Computed values

non-crystalline Ta$_{0.61}$Ti$_{0.39}$O$_{2.305}$ / r2SCAN meta-GGA (remark: a learned potential made the glass) / ε$_{s}$ 22.0
amorphous B68Y17P15 oxide / r2SCAN meta-GGA (remark: a learned potential made the glass) / ε$_{s}$ 6.06
non-crystalline B–N–H (45 at.% B, 40 at.% N and 15 at.% H, density 2.668 g/cm³) / r2SCAN meta-GGA (remark: a learned potential made the glass) / ε$_{s}$ 8.43
non-crystalline S$_{6}$Sb$_{20}$Se$_{74}$ / r2SCAN meta-GGA (remark: a learned potential made the glass) / ε$_{s}$ 15.6
non-crystalline B$_{0.68}$Na$_{0.17}$P$_{0.15}$O$_{1.48}$ / r2SCAN meta-GGA (remark: a learned potential made the glass) / ε$_{s}$ 4.82
non-crystalline Ti$_{0.51}$Ge$_{0.49}$O$_{2}$ / r2SCAN meta-GGA (remark: a learned potential made the glass) / ε$_{s}$ 13.1
non-crystalline Hf$_{0.5}$Ti$_{0.42}$Zr$_{0.08}$O$_{2}$ / r2SCAN meta-GGA (remark: a learned potential made the glass) / ε$_{s}$ 21.8
non-crystalline Si$_{0.56}$B$_{0.44}$O$_{1.78}$ / r2SCAN meta-GGA (remark: a learned potential made the glass) / ε$_{s}$ 3.72
amorphous Sb39Ag5Se56 / r2SCAN meta-GGA (remark: a learned potential made the glass) / ε$_{s}$ 24.6
amorphous Al46Ca25Sr22Si7 oxide / r2SCAN meta-GGA (remark: a learned potential made the glass) / ε$_{s}$ 10.0
non-crystalline Ge$_{35}$Sb$_{9}$Se$_{31}$Te$_{25}$ / r2SCAN meta-GGA (remark: a learned potential made the glass) / ε$_{s}$ 28.1
non-crystalline Zn$_{0.6}$Ge$_{0.26}$Al$_{0.14}$O$_{1.33}$ / r2SCAN meta-GGA (remark: a learned potential made the glass) / ε$_{s}$ 11.1